compound & system & method & remark & result \\
\hline
reaction Ru(EtCp)(dmpd)* → Ru(dmpd)* + (EtCp)* on Ru(0001) precovered with 1.3 dmpd per nm² & 1.59 nm² cell, dmpd: 2,4-dimethylpentadienyl & r²SCAN+rVV10//rev-vdW-DF2 & the same calculation in rev-vdW-DF2 missed its lab check on clean surfaces' barriers; the path may rise further; a lower path may have been missed; only an estimate, as no saddle converged & activation energy from the adsorbed reactant 2.22 eV; apparent activation energy relative to the gas-phase reactant 0.74 eV \\
CH3N(C)CH2CNCH(ads) → CH3N(C)CH2CNC(ads) + H(ads) on the Co(0001) surface & - & RPBE//rev-vdW-DF2 & - & activation energy from the adsorbed reactant 0.29 eV \\
reaction Hf(HCl)CpNCl* → HfCpNCl* + HCl* on Hf/N-terminated HfN(100) & - & r²SCAN+rVV10//rev-vdW-DF2 & the same calculation in rev-vdW-DF2 missed its lab check; an earlier saddle may be higher; a reactant or product has no intact minimum & activation energy from the adsorbed reactant 0.67 eV \\
the reaction SiH2F* → SiH2* + F* on Ni/Si-terminated NiSi(010) (axes b < a < c) & - & RPBE//rev-vdW-DF2 & a bond is so stretched that an adsorbate may be little more than its pieces & activation energy from the adsorbed reactant 0.37 eV \\
reaction Ni(CH3C(CH2)CH3)Cl* → NiCl* + CH3C(CH2)CH3* on Al-terminated Ni2Al3(10-11) & - & rev-vdW-DF2 & this method missed its lab check & activation energy from the adsorbed reactant 0.71 eV \\
the reaction Al(Cp)* → Al* + (Cp)* on Al-terminated NiAl(100) & - & r²SCAN+rVV10//rev-vdW-DF2 & the same calculation in rev-vdW-DF2 missed its lab check; an adsorbate's ring lies on the surface, and has nearly left its metal; the barrier may be far too high, as the path may not begin at the reactant's lowest pose & activation energy from the adsorbed reactant 0.60 eV \\
the reaction Mo(N(CH3)2)4* → Mo(N(CH3)2)3* + N(CH3)2* on Mo(321) precovered with 3.0 N(CH3)2 per nm² & 1.67 nm² cell & r²SCAN+rVV10//rev-vdW-DF2 & the same calculation in rev-vdW-DF2 missed its lab check on clean surfaces' barriers & activation energy from the adsorbed reactant 0.26 eV; apparent activation energy relative to the gas-phase reactant -2.24 eV \\
the reaction Rh(MeCp)(chd)* → Rh(MeCp)* + chd* on Rh(111) precovered with 7.6 O per nm² & 1.57 nm² cell, chd: 1,3-cyclohexadiene & r²SCAN+rVV10//rev-vdW-DF2 & the same calculation in rev-vdW-DF2 missed its lab check on clean surfaces' barriers; includes a transfer of charge that depends on the cell, and is probably overstated; the layer has a lower arrangement that the search missed; the search may have missed a lower arrangement of the layer; DFT didn't follow the whole path; the slab's lower magnetic state isn't used & activation energy from the adsorbed reactant 0.68 eV \\
loss of one F atom from adsorbed SiH$_{2}$F$_{2}$ to the surface, forming SiH$_{2}$F* and F*, on Si-terminated Mo$_{5}$Si$_{3}$(110) & - & RPBE//rev-vdW-DF2 & it probably has a faster way to split & activation energy from the adsorbed reactant 1.50 eV; apparent activation energy relative to the gas-phase reactant 0.94 eV \\
the reaction CH2NH2* → CH2NH* + H* on Al/Ru-terminated RuAl(110) & - & rev-vdW-DF2 & this method missed its lab check & activation energy from the adsorbed reactant 0.99 eV \\
the reaction SiH2I2* → SiH2I* + I* on Si-terminated Mo3Si(110) precovered with 8.9 Cl per nm² & 1.35 nm² cell & r²SCAN+rVV10//rev-vdW-DF2 & the same calculation in rev-vdW-DF2 missed its lab check on clean surfaces' barriers; it may split as it lands; the layer rearranges into a higher form than its reference, and a lower one may exist & activation energy from the adsorbed reactant 3.19 eV \\
surface reaction MoOBr_ads → MoO_ads + Br_ads on tetragonal MoSi$_{2}$(110) terminated by both Mo and Si atoms & - & rev-vdW-DF2 & this method missed its lab check & activation energy from the adsorbed reactant 1.76 eV \\
the reaction CF3* → CF2* + F* on Ir(100) & - & rev-vdW-DF2 & this method missed its lab check & activation energy from the adsorbed reactant 0.28 eV \\
SiH$_{3}$CH$_{3}$* → SiH$_{2}$CH$_{3}$* + H* on CoSi$_{2}$(111), Si-terminated, 1.3 iPr-amd nm⁻² precoverage & 1.49 nm² cell, iPr-amd: N,N'-diisopropylacetamidinate & r²SCAN+rVV10//rev-vdW-DF2 & the same calculation in rev-vdW-DF2 missed its lab check on clean surfaces' barriers & activation energy from the adsorbed reactant 0.48 eV; transition-state energy relative to the separately adsorbed products 1.64 eV; apparent activation energy relative to the gas-phase reactant 0.22 eV \\
reaction AlH3(N(CH3)3)* → AlH2(N(CH3)3)* + H* on Al/Ir-terminated IrAl(110) precovered with 9.8 F per nm² & A = 1.02 nm² & r²SCAN+rVV10//rev-vdW-DF2 & the same calculation in rev-vdW-DF2 missed its lab check on clean surfaces' barriers; the surface itself rearranges; a bond is so stretched that an adsorbate may be little more than its pieces; the layer rearranges into a lower form than its reference; it may split as it lands; the layer has a lower arrangement that the search missed; counts from the reactant's rearranged layer; the top may be too high, as its layer is in a higher form than the reactant's; the search may have missed a lower arrangement of the layer; may include a further rebuilding of the surface & activation energy from the adsorbed reactant 0.60 eV \\
reaction CH3C(O)CHC(CH2)O* → CH3C(O)CHCCH2* + O* on Si-terminated IrSi(011) (axes b < a < c) precovered with 2.5 OH per nm² & A = 1.57 nm² & rev-vdW-DF2 & this method missed its lab check on clean surfaces' barriers & activation energy from the adsorbed reactant 1.27 eV; transition-state energy relative to the separately adsorbed products 0.54 eV; ΔΔE_TS (covered − clean, each vs. gas phase) -0.12 eV \\